First-principles data

1. amorphous silicon oxycarbide with 9% C and no H (modelled as Si42C10O64), one Kr atom, at one cell's bottleneck, in a ring of 7 Si and 7 O atoms, centred 2.28 Å from the nearest atom of the undisturbed glass, closest contact Kr to O 2.65 Å: transition-state theory on r²SCAN+rVV10 (remark: not checked against measurements; the glass is a bond-switching model; may hold only below about 10^4 Pa; uncertain by an order of magnitude or more; a real film may be far more permeable) log10 of the permeability in mol/(m s Pa) (that cell's, dilute gas, 25 °C) -41.7